Relaxed structures from a DFT study of these cases:
- triisobutylaluminium adsorbed on a full inhibitor layer of (dimethylamino)trimethylsilane (bound by SiMe3(NMe2) → SiC5H14N* + ½ H2; 2.0 per nm²) on bare Mo(110)
- the reaction Al(iBu)3 → C12H26Al* + H* (by C-H scission; Al(iBu)3 = triisobutylaluminium) at a full inhibitor layer of (dimethylamino)trimethylsilane (bound by SiMe3(NMe2) → SiC5H14N* + ½ H2; 2.0 per nm²) on bare Mo(110)
- the reaction [C5H14NSi]* + Al(iBu)3 → iBu* + [C5H14NSi]Al(iBu)2* (Al(iBu)3 = triisobutylaluminium) at a full inhibitor layer of (dimethylamino)trimethylsilane (bound by SiMe3(NMe2) → SiC5H14N* + ½ H2; 2.0 per nm²) on bare Mo(110)
- triisobutylaluminium adsorbed on a full inhibitor layer of (dimethylamino)trimethylsilane (bound by SiMe3(NMe2) → SiC5H14N* + ½ H2; 2.0 per nm²), less one molecule per cell, on bare Mo(110)
- the reaction Al(iBu)3 → Al(iBu)2* + iBu* (Al(iBu)3 = triisobutylaluminium) at a full inhibitor layer of (dimethylamino)trimethylsilane (bound by SiMe3(NMe2) → SiC5H14N* + ½ H2; 2.0 per nm²), less one molecule per cell, on bare Mo(110)

They can include metastable forms and reference structures, such as a clean host or a free molecule. Learned potentials proposed many of the starting structures, and made any amorphous part.

A slab (C10H28Mo88N2Si2), relaxed in r2SCAN+rVV10 with the first 44 atoms held:
130
Lattice="12.9631 0 0 -6.1003 11.8623 0 0 0 25" pbc="T T F"
Mo 6.482 0 6
Mo 9.15 0.539 6
Mo 11.819 1.078 6
Mo 1.525 1.618 6
Mo 4.194 2.157 6
Mo 6.863 2.696 6
Mo 9.532 3.235 6
Mo -0.762 3.774 6
Mo 1.906 4.314 6
Mo 4.575 4.853 6
Mo 7.244 5.392 6
Mo -3.05 5.931 6
Mo -0.381 6.47 6
Mo 2.288 7.01 6
Mo 4.957 7.549 6
Mo 7.625 8.088 6
Mo -2.669 8.627 6
Mo 0 9.166 6
Mo 2.669 9.706 6
Mo 5.338 10.245 6
Mo -4.957 10.784 6
Mo -2.288 11.323 6
Mo 0 0 8.223
Mo 2.669 0.539 8.223
Mo 5.338 1.078 8.223
Mo 8.007 1.618 8.223
Mo 10.676 2.157 8.223
Mo 0.381 2.696 8.223
Mo 3.05 3.235 8.223
Mo 5.719 3.774 8.223
Mo 8.388 4.314 8.223
Mo -1.906 4.853 8.223
Mo 0.763 5.392 8.223
Mo 3.431 5.931 8.223
Mo 6.1 6.47 8.223
Mo 8.769 7.01 8.223
Mo -1.525 7.549 8.223
Mo 1.144 8.088 8.223
Mo 3.813 8.627 8.223
Mo 6.482 9.166 8.223
Mo -3.813 9.706 8.223
Mo -1.144 10.245 8.223
Mo 1.525 10.784 8.223
Mo 4.194 11.323 8.223
Mo -0.76 3.757 10.43
Mo 4.961 7.547 10.448
Mo 7.605 8.1 10.431
Mo 6.48 0.006 10.455
Mo 9.145 0.536 10.457
Mo 11.82 1.084 10.461
Mo 1.531 1.624 10.468
Mo 4.192 2.141 10.461
Mo 6.875 2.709 10.467
Mo 9.538 3.232 10.466
Mo 1.899 4.312 10.471
Mo 4.575 4.847 10.454
Mo 7.25 5.397 10.468
Mo 9.894 5.921 10.469
Mo -0.384 6.468 10.481
Mo 2.291 7.019 10.456
Mo -2.678 8.617 10.475
Mo -0.005 9.168 10.462
Mo 2.668 9.707 10.46
Mo 5.334 10.243 10.456
Mo -4.944 10.799 10.47
Mo -2.285 11.322 10.453
Mo -0.008 0.016 12.586
Mo 5.338 1.08 12.598
Mo 8.013 1.605 12.575
Mo 10.677 2.172 12.588
Mo 0.401 2.674 12.648
Mo 3.024 3.299 12.609
Mo 5.693 3.781 12.587
Mo -1.942 4.842 12.575
Mo 0.78 5.423 12.582
Mo 3.458 5.984 12.589
Mo 6.116 6.48 12.585
Mo 8.806 6.967 12.621
Mo 1.154 8.084 12.612
Mo 3.812 8.633 12.605
Mo 6.499 9.15 12.568
Mo -3.813 9.697 12.586
Mo -1.124 10.22 12.571
Mo 1.528 10.774 12.605
Mo 4.187 11.318 12.584
Mo 2.672 0.523 12.695
Mo -1.512 7.587 12.651
Mo 8.317 4.253 12.768
C -2.667 6.393 14.329
C 1.53 3.233 14.535
H -2.041 5.441 14.514
H 2.63 3.512 14.64
H -2.002 7.161 14.807
H 1.061 4.104 15.026
H 12.512 0.143 15.097
H 4.845 0.357 15.078
N 2.738 0.578 15.094
N 8.366 4.329 15.171
H 4.28 2.034 15.272
H 6.31 4.853 15.337
H 6.802 7.187 15.307
H -2.793 10.419 15.317
H -4.547 10.689 15.292
H 8.855 2.278 15.353
H 10.249 3.361 15.384
H 6.663 3.122 15.457
C 4.082 0.997 15.551
Si 9.008 5.971 15.628
Si 1.465 1.749 15.664
C 9.217 3.243 15.721
C 7.012 4.12 15.738
C -3.596 11.088 15.65
C -0.15 0.835 15.895
H 12.002 1.563 15.983
C 7.629 7.168 16.019
H 8.049 8.179 16.027
H 4.185 0.886 16.639
H -0.112 0.258 16.825
H 9.187 3.238 16.818
H 7.027 4.19 16.836
H -3.598 11.105 16.75
H 7.235 6.957 17.019
H -2.122 5.191 17.166
C 9.939 5.798 17.253
C 1.939 2.302 17.399
H 2.83 2.932 17.413
H -2.718 6.798 17.575
H 1.116 2.894 17.81
H 9.317 5.379 18.048
H 2.101 1.462 18.081
